Simulation summary

Within r²SCAN+rVV10, C18H30Cl2O2P2PtS2 [P-1] is found to have a formation energy of -0.25 eV/atom. Ti4CoAu [P4/mmm] was studied in r2SCAN meta-GGA, where its nearest neighbours (Ti–Co) equals 2.59 Å, its nearest neighbours (Ti–Ti) equals 2.81 Å and its nearest neighbours (Ti–Au) equals 2.85 Å. Ba<sub>2</sub>Au<sub>4</sub>InGe<sub>3</sub> [P-4m2] was studied in r2SCAN meta-GGA (remark: metallic, and in good metals electrons carry most of the heat), where its bulk over shear modulus equals 2.58, its longitudinal sound speed equals 3.32 km/s, its transverse sound speed equals 1.68 km/s, its mean sound speed equals 1.88 km/s, its Debye temperature equals 196 K and its minimum lattice thermal conductivity equals 0.45 W/(m K). Within r2SCAN meta-GGA, YZrTaN<sub>3</sub> [P2<sub>1</sub>/m] is found to have an elastic constant (C46) of -8.7 GPa. Ca<sub>2</sub>Bi<sub>10</sub>O<sub>17</sub> [Cm] was studied in r²SCAN+rVV10, where its computed least direct gap with spin-orbit coupling equals 1.52 eV. C<sub>12</sub>H<sub>24</sub>B<sub>2</sub>F<sub>8</sub>GdNa<sub>5</sub>O<sub>21</sub> [R32] was studied in r²SCAN+rVV10, where its electrons per atom (filled shells, F 2p) equals 5.6 and its band centre from the valence band top (filled shells, F 2p) equals -4.08 eV. Hf<sub>2</sub>Pd<sub>3</sub>Pt [P4mm] was studied in r2SCAN meta-GGA, where its colour CIELAB (L*) equals 68, its colour CIELAB (a*) equals 3, its colour CIELAB (b*) equals 1 and its colour CIELAB (C*) equals 3. Within r2SCAN meta-GGA, YZr<sub>2</sub>NiCu<sub>2</sub>Al<sub>3</sub> [Amm2] is found to have a colour CIELAB (L*) of 77, a colour CIELAB (a*) of 1, a colour CIELAB (b*) of 0.00 and a colour CIELAB (C*) of 1. Au<sub>3</sub>Ga<sub>2</sub>Al [Pmmn] was studied in r2SCAN meta-GGA, where its absorption of a small sphere in water (400 to 700 nm) equals 9.2 μm²/μm³ and its absorption of a small sphere in water (700 to 1350 nm) equals 3.6 μm²/μm³. LaAl<sub>3</sub>Ge<sub>3</sub> [R-3] was studied in r2SCAN meta-GGA, where its absorption of a small sphere in water (400 to 700 nm) equals 7.8 μm²/μm³ and its absorption of a small sphere in water (700 to 1350 nm) equals 2.3 μm²/μm³. Within r2SCAN meta-GGA, Mg2RhGa8 [P4/mmm] is found to have an elastic constant (C11) of 108 GPa, an elastic constant (C12) of 40.9 GPa, an elastic constant (C13) of 61.3 GPa, an elastic constant (C33) of 93.7 GPa, an elastic constant (C44) of 21.4 GPa and an elastic constant (C66) of 13.2 GPa. RbNb<sub>3</sub>O<sub>6</sub>(TeO<sub>3</sub>)<sub>2</sub> [Pbcm] was studied in r2SCAN meta-GGA, where its mean electron effective mass equals 1.40 m_e.